First-principles data

According to r2SCAN, a neutral Ir-site vacancy in tetragonal La2RuIrP2O2 [P-4m2] (supercell size: 32 atoms, reference: pure elements) has a formation energy of 2.07 eV.

At the SCAN level, a neutral Mg-site vacancy (site 2 of 2) in monoclinic MgCrO4 (magnesium chromate) [C2/m] (supercell size: 24 atoms, reference: pure elements) (remark: doubtful: it includes the strain energy of another functional's geometry) shows a formation energy of 9.82 eV.

At the PBEsol level, a neutral Ge vacancy (next to 2 Ge and 2 Sn) in SnGe3 [I-42d] (32-atom cell, Ge-rich) shows a formation energy of 1.80 eV.

At the PBEsol level, a neutral C-site vacancy in tetragonal YFeC [P4_2/mmc] (supercell size: 24 atoms, reference: pure elements) shows a formation energy of 1.69 eV.

At the PET-OMat-S (machine-learned potential) level, a neutral Ir-on-Co antisite defect (site 2 of 2) in tetragonal Mn2IrCo2PtGa2 [P-4m2] (supercell size: 32 atoms, reference: pure elements) shows a formation energy of -0.21 eV.

According to PBEsol, a neutral Zr-site vacancy in rhombohedral SnZrCl6 [R-3] (supercell size: 32 atoms, reference: pure elements) has a formation energy of 8.47 eV.

According to HSE06, a neutral Si-on-C antisite defect in monoclinic Zr4SiC2 [P2_1/m] (supercell size: 28 atoms, reference: pure elements) (remark: doubtful: it includes the strain energy of another functional's geometry) has a formation energy of 1.73 eV.

At the MACE-MPA-0 (machine-learned potential) level, a neutral Re-on-Nb antisite defect (site 2 of 2) in orthorhombic Nb2WReSe8 [Pmm2] (supercell size: 24 atoms, reference: pure elements) (remark: doubtful: it includes the strain energy of another functional's geometry) shows a formation energy of 1.55 eV.

According to r2SCAN, a neutral B-site vacancy (site 1 of 2) in triclinic Cd3B2O6 [P-1] (supercell size: 44 atoms, reference: pure elements) has a formation energy of 9.22 eV.

At the MS-B86bl level, a neutral Si-site vacancy (next to 3 C and 1 Ge) in trigonal Ge5Si5C2 [P3m1] (supercell size: 36 atoms, reference: pure elements) (remark: doubtful: it includes the strain energy of another functional's geometry) shows a formation energy of 0.68 eV.

At the PET-OMat-S (machine-learned potential) level, a neutral Na-site vacancy in tetragonal CsRbNa2S2 [P4mm] (supercell size: 48 atoms, reference: pure elements) shows a formation energy of 1.55 eV.

At the r²SCAN+rVV10 level, a neutral C vacancy in Ti6CN [P-31c] (48-atom cell, from the pure elements) shows a formation energy of 2.18 eV.

According to optB88-vdW, a neutral native Se interstitial in monoclinic W3MoS7Se [Pm] (supercell size: 24 atoms, reference: pure elements) (remark: doubtful: it includes the strain energy of another functional's geometry) has a formation energy of 3.06 eV.

According to PET-MAD-S 1.6 (machine-learned potential), a neutral S-site vacancy in NaCl-type lanthanum monosulfide (32-atom supercell, S-rich conditions) has a formation energy of 5.27 eV.

At the r2SCAN level, a neutral Zn-site vacancy (site 3 of 6) in rhombohedral MgZn6S7 [R3m] (supercell size: 42 atoms, reference: pure elements) shows a formation energy of 4.70 eV.

According to LDA, a neutral Cd-site vacancy (site 1 of 2) in monoclinic MgCd2Te3 [P2_1] (supercell size: 24 atoms, reference: pure elements) (remark: doubtful: it includes the strain energy of another functional's geometry) has a formation energy of 2.89 eV.

At the PBEsol level, a neutral Ga-on-N antisite (site 2 of 7) in Ga6AlN7 [Cm] (28-atom cell, from the pure elements) shows a formation energy of 6.69 eV.

According to HSE06, a neutral Y-on-Li antisite defect (site 1 of 2) in monoclinic Li2LaYTe4 [P2/m] (supercell size: 32 atoms, reference: pure elements) (remark: doubtful: it includes the strain energy of another functional's geometry) has a formation energy of -0.26 eV.

At the HSE06 level, a neutral In vacancy (next to 1 As and 3 P) in In4P3As [Pmm2] (32-atom cell, from the pure elements) (remark: doubtful: it includes the strain energy of another functional's geometry) shows a formation energy of 5.26 eV.

According to r²SCAN+SOC, a neutral Ba-site vacancy (9-fold site) in tetragonal Ba8Bi5Se [I-4] (supercell size: 28 atoms, reference: pure elements) (remark: doubtful: it includes the strain energy of another functional's geometry) has a formation energy of 3.02 eV.

At the r²SCAN+SOC level, a neutral Si-site vacancy (next to 1 Ge, 3 Hf, 4 Si and 2 Ti) in monoclinic Hf2Ti2GeSi7 [C2] (supercell size: 24 atoms, reference: pure elements) (remark: doubtful: it includes the strain energy of another functional's geometry) shows a formation energy of 2.25 eV.

At the HSE06 level, a neutral Hf-on-Zr antisite (site 3 of 3) in HfZr3NbN5 [I4mm] (50-atom cell, from the pure elements) (remark: doubtful: it includes the strain energy of another functional's geometry) shows a formation energy of -0.45 eV.

According to HSE06, a neutral Ge vacancy (9-fold site) in BaRh6Ge4 [P-6m2] (33-atom cell, from the pure elements) (remark: doubtful: it includes the strain energy of another functional's geometry) has a formation energy of 5.27 eV.

According to PBEsol, a neutral Ge-on-Ni antisite in Ni2HfGe2 [I4/mmm] (25-atom cell, from the pure elements) has a formation energy of 2.13 eV.